r2SCAN+rVV10 run on melt-quenched amorphous Si₀.₃₈C₀.₂₁N₀.₁₂H₀.₂₉ (2.510 g/cm3) (remark: a learned potential made the glass) finished: E = 188.026 GPa, average bond distance = 1.866 Å, ΔEf = -0.185 eV/atom, P = 0.222 GPa
r2SCAN+rVV10 run on melt-quenched amorphous B₆₆N₂₅Si₉ (2.382 g/cm3) (remark: a learned potential made the glass) finished: E = 236.011 GPa, mean coordination number (MCN) = 4.263, average bond distance = 1.712 Å, ΔEf = -0.262 eV/atom, P = -0.778 GPa
r2SCAN+rVV10 run on amorphous Si87N13 at 2.555 g/cm³ (remark: a learned potential made the glass) finished: E = 131.096 GPa, average bond distance = 2.230 Å, ΔEf = 0.048 eV/atom, P = 1.924 GPa
r2SCAN+rVV10 run on melt-quenched amorphous C₀.₇₄H₀.₂₆ (1.792 g/cm3) (remark: a learned potential made the glass) finished: E = 121.811 GPa, mean coordination number (MCN) = 3.132, average bond distance = 1.439 Å, ΔEf = 0.317 eV/atom, P = 0.198 GPa